Calculated properties

[r2SCAN+rVV10//rev-vdW-DF2] dissociation of adsorbed C2H5 into adsorbed C2H4 and H on Mo(321) (remark: not checked against measurements): energy change of the surface reaction, each species adsorbed on its own = -0.50 eV